DFT results

A neutral vacant arsenic site (site 2 of 3) in ordered In0.25Al0.75P0.25As0.75 (P3m1, No. 156) (32-atom cell, chemical potentials of the pure elements) was studied in LDA (remark: doubtful: it includes the strain energy of another functional's geometry), where its formation energy equals 3.9 eV.
A neutral tungsten-on-molybdenum antisite defect in TaW6Mo (P4/mmm, No. 123) (32-atom cell, chemical potentials of the pure elements) was studied in HSE06 (remark: doubtful: it includes the strain energy of another functional's geometry), where its formation energy equals 0.0 eV.
Within HSE06, a neutral vacant strontium site in SrPt4Ga2 (P42/mnm, No. 136) (28-atom cell, chemical potentials of the pure elements) (remark: doubtful: it includes the strain energy of another functional's geometry) is found to have a formation energy of 2.8 eV.
A neutral Mn-on-Ni antisite in MnFe4CoNi2 (P2/m) (32-atom cell, from the pure elements) was studied in SevenNet-0 (machine-learned potential), where its formation energy equals -0.4 eV.
Within SOGGA, a neutral H interstitial in Zr4RhCo (I422) (24-atom cell, from the pure elements) (remark: doubtful: it includes the strain energy of another functional's geometry) is found to have a formation energy of -0.9 eV.
Within HSE06, neutral fluorine at an interstitial site in H2CuSeO5 (P-1, No. 2) (36-atom cell, chemical potentials of the pure elements) (remark: doubtful: it includes the strain energy of another functional's geometry) is found to have a formation energy of 1.3 eV.
Within r²SCAN+rVV10, a neutral C interstitial in Na (Im-3m) (32-atom cell, from the pure elements) is found to have a formation energy of 3.7 eV.
Within r2SCAN, a neutral Ge vacancy (site 2 of 5) in Sn6Ge5Si (P3m1) (36-atom cell, from the pure elements) is found to have a formation energy of 0.4 eV.